DFT results

| formula | space group | functional | result |
|---|---|---|---|
| Sn2Pd3Ca2 | No. 160 | DFT-r2SCAN | E_f -0.72 eV atom⁻¹ |
| AcCeLi2Se4 | No. 10 | r2SCAN+rVV10 | avg. Bader vol. (Li) 4.3 Å^3; avg. Bader vol. (Ce) 21.2 Å^3; avg. Bader vol. (Ac) 24.9 Å^3; avg. Bader vol. (Se) 38.9 Å^3 |
| Cu3Au-type Pd3Mn | - | DFT-r2SCAN | DOS at EF 0.79 per eV per atom |
| BeHCl | Cmc21 | r2SCAN+rVV10 | closest Be–H contact distance 1.42 angstrom; closest Be–Cl contact distance 2.02 angstrom |